Al(CH$_{3}$CH(CH$_{2}$)CH$_{3}$)3Cl(ads) on NiAl(100) (Al termination) was studied in rev-vdW-DF2, where its nearest-neighbour C_ads–Al_surf distance equals 2.49 Å, its nearest-neighbour Cl_ads–Al_surf distance equals 2.32 Å, its d$_{max}$(Al-C) within the adsorbate equals 2.07 Å, its longest C–C bond in the adsorbed species equals 1.54 Å and its internal Al-Cl bond length of the adsorbate equals 2.40 Å.